Computed values

Crystal; System; Theory; Remark; ⁹¹Zr nuclear quadrupole coupling constant (NQCC) [MHz]; EFG asymmetry parameter η
monoclinic zirconium oxide; O–O complex (O_i–O_i), charge +1, spin 1/2, about C1 symmetry, nucleus: Zr with 8 O at 2.10 to 2.28 Å, 2.22 Å from the atom with the most spin; HSE06; the sign means little, as η is near 1; -31.6; 0.91